Formula, System, Theory, Remark, Result
"Zn-doped GaN (P63mc, 2.08% of Ga sites substituted, 9.2×10²⁰ cm⁻³)", "periodically doped with neutral impurities, r2SCAN cell parameters from before doping, excluding SOC", TASK on r2SCAN geometries, not checked against measurements, number of free holes per dopant atom 1
"SiC (polytype 3C, space group F-43m, dopant Al, Si-site dopant occupancy 3.7%, concentration 1.8×10²¹ cm⁻³)", "periodically doped with neutral impurities, r2SCAN cell parameters from before doping, excluding SOC", DFT-r2SCAN, not checked against measurements, number of free holes per dopant atom 1
GaN (space group P63mc) doped with 1.2×10²¹ cm⁻³ Mg (2.78% of the Ga sublattice), "periodically doped with neutral impurities, r2SCAN cell parameters from before doping, excluding SOC", LAK on r2SCAN geometries, not checked against measurements, number of free holes per dopant atom 1
phosphorus-doped 2H-WS2 (P63/mmc) at a doping level of 7.7×10²⁰ atoms/cm³ (2.08% S-site substitution), "ordered uncharged dopants in a bulk layered crystal, r2SCAN+rVV10-optimized lattice of the undoped material, spin-orbit effects ignored", r2SCAN on r2SCAN+rVV10 geometries, not checked against measurements, number of free holes per dopant atom 1
3C-SiC (F-43m) at a substitutional Ga doping level of 7.6×10²⁰/cm³ (1.56% of Si sites), "periodically doped with neutral impurities, r2SCAN cell parameters from before doping, excluding SOC", TASK on r2SCAN geometries, not checked against measurements; one dopant per cell can't show mixed charge states, number of free holes per dopant atom 1
3C-SiC (F-43m) with B on 6.25% of the Si sites (3.0×10²¹ cm⁻³), "periodic array of neutral dopants, at the undoped r2SCAN lattice, no spin-orbit coupling", TASK on r2SCAN geometries, not checked against measurements, number of free holes per dopant atom 1
aluminum-doped Si3Ge (P-4m2) containing 1.9×10²⁰ cm⁻³ of substitutional Al_Ge (1.56% of that sublattice), "long-range-ordered alloy, regularly spaced neutral dopants, constrained to the pristine r2SCAN cell, no SO coupling", LAK on r2SCAN geometries, not checked against measurements, number of free holes per dopant atom 1
2H polytype of MoTe2 (P63/mmc) with niobium replacing 12.5% of the molybdenum (1.6×10²¹ dopant atoms per cm³), "ordered uncharged dopants in a bulk layered crystal, r2SCAN+rVV10-optimized lattice of the undoped material, spin-orbit effects ignored", HSE06 on r2SCAN+rVV10 geometries, not checked against measurements, number of free holes per dopant atom 1; theoretical bandgap of the undoped material 1.181 eV
Ge (Fd-3m) with Al on 1.56% of the Ge sites (6.8×10²⁰ cm⁻³), "periodic array of neutral dopants, at the undoped r2SCAN lattice, no spin-orbit coupling, conduction band edge taken at L", DFT-r2SCAN, not checked against measurements, number of free holes per dopant atom 1
2H polytype of WSe2 (P63/mmc) with phosphorus replacing 6.25% of the selenium (2.0×10²¹ dopant atoms per cm³), "ordered uncharged dopants in a bulk layered crystal, r2SCAN+rVV10-optimized lattice of the undoped material, spin-orbit effects ignored", r2SCAN on r2SCAN+rVV10 geometries, not checked against measurements, number of free holes per dopant atom 1
c-Ge (Fd-3m) at a substitutional B doping level of 3.4×10²⁰ cm⁻³ (atomic fraction 0.781%), "periodic arrangement of neutral dopant atoms, undoped bulk r2SCAN cell dimensions, without spin-orbit coupling, E_CBM evaluated at L", DFT-r2SCAN, not checked against measurements, number of free holes per dopant atom 1
crystalline InAs (F-43m) containing 6.25 C_As impurities per hundred As sites (1.1×10²¹ cm⁻³), "periodic impurity array (q = 0), undoped r2SCAN+rVV10 latt. params., w/o SOC", HSE06 on r2SCAN geometries, not checked against measurements, number of free holes per dopant atom 1; theoretical bandgap of the undoped material 0.382 eV